DFT results

1. amorphous Si₄₀O₄₀N₁₈C₁₀H₁₄ cell representing SiOCN with 11 at.% H, reaction Si-O + H2S → Si-SH + H-O of one molecule with one Si-O bond, at one 1.68 Å bond picked for a low product, with the attacked Si bonded to 2 O, 1 N and 1 C, and the leaving O to 2 Si at an angle of 153° to the bond: transition-state theory on r2SCAN+rVV10 (remark: not checked against measurements; the glass is a bond-switching model; may be several orders of magnitude too high; no tunnelling or back reaction) log10(k/s⁻¹) at 25 °C, with the molecule already next to the bond -23.3, decadic logarithm of the rate in s⁻¹, normalised per bond, with the dissolved molecules in equilibrium with 1 bar of gas at 25 °C -23.3